{"compound": "CdGe2MgP4", "space_group": "No. 82", "method": "HSEsol", "formation energy per atom [eV atom⁻¹]": -0.26}
{"compound": "Hg4S3Te", "space_group": "No. 31", "method": "r2SCANh", "formation energy per atom [eV atom⁻¹]": -0.22}
{"compound": "CrHfSi", "space_group": "No. 62", "method": "r²SCAN", "formation energy per atom [eV atom⁻¹]": -0.60}
{"compound": "GePY2", "space_group": "No. 12", "method": "HSE06", "formation energy per atom [eV atom⁻¹]": -1.28}
{"compound": "BiNbO6Ti", "space_group": "No. 33", "method": "HSE06", "formation energy per atom [eV atom⁻¹]": -2.48}
{"compound": "Ni5SnZn2", "space_group": "No. 139", "method": "r²SCAN", "formation energy per atom [eV atom⁻¹]": -0.17}
{"compound": "Ag3Br3Hg", "space_group": "No. 12", "method": "r2SCAN+rVV10", "formation energy per atom [eV atom⁻¹]": -0.27}
{"compound": "Co2Ga2Ge", "space_group": "No. 164", "method": "r²SCAN", "formation energy per atom [eV atom⁻¹]": -0.15}
{"compound": "platinum(IV) sulfide (PtS2)", "space_group": "No. 164", "method": "HSE06+D3", "formation energy per atom [eV atom⁻¹]": -0.42, "lab value": "formation enthalpy -108.8 kJ/mol"}
{"compound": "Ti4Rh7Si6", "space_group": "Im-3m", "method": "r²SCAN", "formation energy per atom [eV atom⁻¹]": -0.93}
{"compound": "CsLuTe3Zn", "space_group": "No. 63", "method": "r2SCAN+rVV10", "formation energy per atom [eV atom⁻¹]": -1.26}
{"compound": "Ni2Sc3Zn3", "space_group": "No. 189", "method": "r²SCAN", "formation energy per atom [eV atom⁻¹]": -0.42}
{"compound": "Bi6FeNb3O18", "space_group": "No. 1", "method": "r²SCAN", "formation energy per atom [eV atom⁻¹]": -1.98}
{"compound": "NiTe2V", "space_group": "No. 53", "method": "r²SCAN", "formation energy per atom [eV atom⁻¹]": -0.41}
{"compound": "Cu4Si4Y3", "space_group": "No. 71", "method": "r2SCAN+rVV10", "formation energy per atom [eV atom⁻¹]": -0.69}
{"compound": "KCuZrS3", "space_group": "Cmcm", "method": "r²SCAN", "formation energy per atom [eV atom⁻¹]": -1.49}
{"compound": "SSb", "space_group": "No. 14", "method": "vdW-DF-cx", "formation energy per atom [eV atom⁻¹]": -0.11}
{"compound": "Mg4CdSe5", "space_group": "I-4", "method": "r2SCAN+rVV10", "formation energy per atom [eV atom⁻¹]": -1.30}
{"compound": "rock-salt MgS", "space_group": "Fm-3m", "method": "r²SCAN", "formation energy per atom [eV atom⁻¹]": -1.68, "lab value": "formation enthalpy -346 kJ/mol (298.15 K)"}
{"compound": "Na6TeO6", "space_group": "R-3", "method": "r²SCAN", "formation energy per atom [eV atom⁻¹]": -1.65}
{"compound": "Be2Te3Zn", "space_group": "No. 44", "method": "r²SCAN", "formation energy per atom [eV atom⁻¹]": -0.49}
{"compound": "C15 Al2Sc", "method": "r²SCAN", "formation energy per atom [eV atom⁻¹]": -0.53, "lab value": "formation enthalpy -0.4892 eV/atom (reaction calorimetry)"}
{"compound": "YFe2Al10", "space_group": "Cmcm", "method": "LDA", "formation energy per atom [eV atom⁻¹]": -0.38}
{"compound": "CuSe7SnY3", "space_group": "No. 173", "method": "r2SCAN+rVV10", "formation energy per atom [eV atom⁻¹]": -1.50}